r²SCAN-D4//ωB97X-D3(BJ) run on the gas-phase ion-pair formation e⁻ + Al(hfac) → Al⁺ + hfac⁻ + e⁻, hfac: hexafluoroacetylacetonato (remark: not checked against measurements) finished: thermodynamic threshold (T = 0 K) = 7.33 eV
r²SCAN-D4//ωB97X-D3(BJ) run on the gas-phase dissociative electron attachment e⁻ + TiCl4(OMe2) → TiCl4⁻ + Me2O (remark: not checked against measurements) finished: thermodynamic threshold (T = 0 K) = -2.06 eV
r²SCAN-D4//ωB97X-D3(BJ) run on dissociative (e,2e) reaction of gas-phase TiCl₃(NH₂) leading to neutral TiCl₂(NH₂) and the Cl⁺ ion (remark: not checked against measurements) finished: thermodynamic threshold (T = 0 K) = 17.30 eV
B2GP-PLYP-D3(BJ)//ωB97X-D3(BJ) run on gas-phase dissociative electron attachment e⁻ + W(CO)4(CNMe) → W(CO)4⁻ + CNMe, CNMe: methyl isocyanide (remark: not checked against measurements) finished: thermodynamic threshold (T = 0 K) = 0.30 eV